Simulation summary

- WSiC₂ (space group P6₃mc), neutral C monovacancy (next to 1 Si and 3 W), pure-element reservoirs, 32-atom supercell: MACE-MPA-0 (machine-learned potential) formation energy 0.24 eV
- InGa3Se3S (space group P3m1), neutral S vacancy, under +2% of biaxial strain in the (0001) plane (on the ordered crystal's own axes), 32-atom cell, from the pure elements: PBE+D4 (remark: doubtful: it includes the strain energy of another functional's geometry) formation energy 3.56 eV
- B₂NAs (space group P4̄m2), neutral As antisite on the N site, pure-element reservoirs, 32-atom supercell: GGA-PBEsol (remark: doubtful: it includes the strain energy of another functional's geometry) formation energy 0.03 eV
- niobium diselenide, neutral Nb monovacancy in a sheet, supercell of 36 atoms, under selenium-rich conditions: GGA-PBEsol formation energy 2.56 eV
- HfAgGa₂ (space group P4/mmm), neutral Ga monovacancy, pure-element reservoirs, 32-atom supercell: PET-MAD-S 1.6 (machine-learned potential) formation energy 1.58 eV
- Os₃Sn₁₅O₁₄ (space group Cm), neutral interstitial Cu atom, pure-element reservoirs, 32-atom supercell: SevenNet-0 (machine-learned potential) formation energy 1.06 eV
- willemite-II silicon nitride, neutral Si monovacancy, supercell of 28 atoms, under silicon-rich conditions: GGA-PBE (remark: doubtful: it includes the strain energy of another functional's geometry) formation energy 9.98 eV
- Mo2Se3Te (space group P3m1), neutral Mo vacancy (next to 3 Se and 3 Te), 24-atom cell, from the pure elements: PET-OMat-S+D3(BJ) (machine-learned potential) formation energy 3.54 eV
- B2 ruthenium aluminide (space group Pm3̄m), neutral Ru antisite on the Al site, supercell of 32 atoms, under aluminum-rich conditions: TPSS (remark: doubtful: it includes the strain energy of another functional's geometry) formation energy 3.69 eV
- BaPbTi₂O₆ (space group Pmm2), neutral O interstitial, pure-element reservoirs, 30-atom supercell: GGA-PBEsol formation energy 1.45 eV
- ScIn₂AlO₆ (space group Cm), neutral Al antisite on the In site (6-fold site), pure-element reservoirs, 30-atom supercell: GGA-PBE (remark: doubtful) formation energy -3.09 eV
- Sc₂ZrAs₂Se₂ (space group Pmmm), neutral As monovacancy (6-fold site), pure-element reservoirs, 28-atom supercell: GGA-PBEsol formation energy 3.34 eV
- Ga₅As₃Sb₂ (space group Cm), neutral Sb monovacancy (site 2 of 2), pure-element reservoirs, 30-atom supercell: PET-OMat-S (machine-learned potential) formation energy 2.39 eV
- Si₄Ge₃C (space group P4̄3m), neutral Si antisite on the C site, pure-element reservoirs, 32-atom supercell: GGA-PBE formation energy -1.74 eV
- In₂GaP₂Sb (space group P3m1), neutral In monovacancy (next to 1 P and 3 Sb), pure-element reservoirs, 24-atom supercell: PBE+D3(BJ) (remark: doubtful: it includes the strain energy of another functional's geometry) formation energy 0.73 eV
- Fe₃Sn (space group Fm3̄m), neutral Fe antisite on the Sn site, supercell of 32 atoms, under tin-rich conditions: PET-OMat-S (machine-learned potential) formation energy -0.40 eV